Calculated properties

Within GGA-PBEsol, ZrAuZn (P6_3/mmc) is found to have an elastic Debye temperature of 285.3 K.
Within HSE, Ba4NaCuO6 (C2/m) is found to have an elastic Debye temperature of 314.1 K.
TiNbZn2 (P4/mmm) was studied in HSE, where its elastic Debye temperature equals 412.7 K.
CdZn4SeTe4 (R3m) was studied in HISS, where its elastic Debye temperature equals 225.3 K.